compound  symmetry  functional  result
GaInBeSe4  I-4  r²SCAN  mean atomic volume 24 Å3/atom
GaMn7N2  P4/mmm  r²SCAN  incompressibility 121 GPa